At the DD-RSH-CAM level, silicon at the boron position in hexagonal Ba3(BO3)As (space group P6_3/mmc, hexagonal) shows an ε(+/0) − Ev of 1.09 eV, an Ec − ε(+/0) of 1.78 eV, an ε(0/-) − Ev of 1.59 eV and an Ec − ε(0/-) of 1.29 eV.

At the HSE06 level, zinc at the gallium position adjacent to titanium at the gallium position in monoclinic Ga2O3 shows an ε(2+/+) − Ev of 0.31 eV, an Ec − ε(2+/+) of 3.88 eV, an ε(+/0) − Ev of 0.60 eV, an Ec − ε(+/0) of 3.58 eV, an ε(0/-) − Ev of 4.08 eV and an Ec − ε(0/-) of 0.11 eV.

At the HSE06 level, silicon at the zirconium position adjacent to gallium at the zirconium position in m-ZrO2 shows an ε(0/-) − Ev of 1.03 eV and an Ec − ε(0/-) of 4.18 eV.

According to HSE06, samarium at the mercury position in tetragonal Mg2HgZnS4 (space group I-42m, tetragonal) (remark: 4f levels left out) has an ε(+/0) − Ev of 2.75 eV and an Ec − ε(+/0) of 0.04 eV.

According to r²SCAN with HSE06 band edges, praseodymium at the niobium position in tetragonal NbO(AsO4) (space group P4/n, tetragonal) (remark: 4f levels left out) has an ε(-/2-) − Ev of 1.97 eV and an Ec − ε(-/2-) of 2.87 eV.

At the HSE06 level, strontium at the silver position in orthorhombic Ag2SnTeS2 (space group Imm2, orthorhombic) shows an ε(+/0) − Ev of 0.92 eV and an Ec − ε(+/0) of 0.01 eV.

At the r²SCAN with HSE06 band edges level, aluminum at the hafnium position in tetragonal Hf3GeO8 (space group I-42m, tetragonal) (Wyckoff 4d, x = 0, y = 0.5, z = 0.25) shows an ε(0/-) − Ev of 0.90 eV and an Ec − ε(0/-) of 5.48 eV.

At the r²SCAN with HSE06 band edges level, interstitial H in Cu2ZnSiTeS3 (space group Cm) shows an ε(+/-) − Ev of 0.58 eV and an Ec − ε(+/-) of 1.26 eV.